According to r2SCAN+rVV10, La4CuTe3 (space group P2/c) has a per-atom electron population of the occupied Te(5s) states of 1.6, an occupied Te 5s band center relative to the Fermi level of -11.93 eV, a per-atom electron population of the occupied Te(5p) states of 4.4 and an occupied Te 5p band center relative to the Fermi level of -3.67 eV.